Simulation summary

B2 nickel monoaluminide, neutral N in an interstitial position, supercell size: 32 atoms | DFT-r2SCAN | D(E) averaged from about 0.4 eV below to about 0.4 eV above EF 0.382 states/eV per atom
(112̄0)-oriented TlIn surface in R3̄m, film 7.0 angstroms in thickness | revPBE | surface energy σ 0.24 J/m^2
Mg₃Ti₂O₇ in Cmc2₁, vanadium at the Ti position, 12.5% V doping | DFT-PBEsol | net spin magnetic moment per cell 1.001 μ_B | maximum local spin moment 0.873 μ_B
Cu2ZrP2 in P-3m1, (0001) surface, 18.2 Å film | DFT-PBEsol | surface energy σ 0.80 J/m^2
O1-nickel dioxide, free-standing 2D crystal, 1L | DFT (LDA) | formation energy per atom -0.90 eV/atom
Fe2CoPd in P4/mmm, (110) surface, 5.8 Å film | DFT-PBE (remark: doubtful) | spin polarization near the Fermi level -60.43 %
BaNi2As2 in C2/m | DFT-PBE | formation energy per atom -0.66 eV/atom
Cs₂PbGeI₆ in P4/m | revPBE+D3(BJ) | atomic volume 45.1 A^3/atom
NaMnO₂ (sodium manganese dioxide) in P2/c, Zn at the Mn position, substituted fraction x = 1/8 | DFT-HSE06 | calculated largest Eg near the Fermi energy 1.610 eV | calculated electronic gap between occupied and empty levels 1.610 eV | net spin magnetic moment per cell 3 μ_B | maximum local spin moment 3.305 μ_B
Rh (rhodium), film, in (001) orientation,, about 12 Å thick, with platinum in place of the outermost rhodium | DFT-PBE | work function 5.55 eV
ordered AlP₀.₇₅As₀.₂₅ in Amm2, Pb at the Al position (next to 1 As and 3 P), substituted fraction x = 1/16 | DFT-PBE | substitution energy E_sub 2.38 eV
CsRbSiAs₂ in Ima2, Se at the As position (8-fold site), substituted fraction x = 1/12 | DFT-PBEsol | lattice constant a 6.405 Å | b lattice parameter 14.08 Å | cell parameter along the c axis 7.397 Å | average nearest-neighbor distance at the 2-coordinate dopant site 2.512 Å | ΔV_atom/V_atom -0.069 %
ε-iron monosilicide in P2₁3, Ru at the Fe position, substituted fraction x = 1/16 | DFT-r2SCAN | lattice constant a 4.428 Å | average nearest-neighbor distance at the 13-coordinate dopant site 2.572 Å | ΔV_atom/V_atom 1.555 %
Cd2TiSnO6 in R3, neutral Cd vacancy (site 1 of 2), 40-atom cell | DFT-r2SCAN | net spin magnetic moment per cell 2 μ_B | maximum local spin moment 0.367 μ_B
ScZnAlO₄ in R3m | DFT-PBEsol | lowest zone-center optical phonon frequency (negative if imaginary) 92.40 cm⁻¹ | relative permittivity εr (electronic contribution, averaged over directions) 4.230 | n_avg (long-wavelength limit, mean over directions) 2.057 | birefringence n∥ − n⊥ relative to the optic axis -0.007
Al₂Cu in P3̄m1 | PBE+D3(BJ) | D(E) averaged from about 0.4 eV below to about 0.4 eV above EF 0.273 states/eV per atom
ZnZr2 in I4/mmm, neutral Zr vacancy, 27-atom cell | r2SCAN+rVV10 | D(E) averaged from about 0.4 eV below to about 0.4 eV above EF 0.853 states/eV per atom
Al2NP in R3m | PET-OMat-S+D3(BJ) (machine-learned potential) | K0 116 GPa
ordered Cd₀.₅Hg₀.₅Te in P3m1, neutral Hg-on-Cd antisite defect, 36-site supercell, all Δμ = 0 relative to the elemental phases | DFT-r2SCAN (remark: doubtful: it includes the strain energy of another functional's geometry) | formation energy 0.76 eV
CaHfIrZn in F4̄3m, neutral Zn-on-Hf antisite defect, 32-site supercell, all Δμ = 0 relative to the elemental phases | DFT-PBE (remark: doubtful: it includes the strain energy of another functional's geometry) | formation energy 0.63 eV
(010)-oriented Cd₂HgSTe₂ surface in Imm2, film 8.9 angstroms in thickness | DFT-r2SCAN | average nearest-neighbor distance 2.665 Å | z_max − z_min of the slab's atomic positions 7.314 Å | closest atom–atom distance 2.487 Å
PbSnBr4 in C2/m, sheet, 1 layer | DFT (LDA) | conduction band minimum below the vacuum level 4.62 eV
(101̄0)-oriented NiAs-type chromium(II) selenide surface in P6₃/mmc, film 6.5 angstroms in thickness | CHGNet 0.3.0 (machine-learned potential) (remark: not the ground state) | surface energy σ 0.25 J/m^2
Y2ScInN4 in R-3m, (11-20) surface, 5.0 Å film | DFT-PBEsol | average nearest-neighbor distance 2.168 Å | z_max − z_min of the slab's atomic positions 3.383 Å | closest atom–atom distance 2.087 Å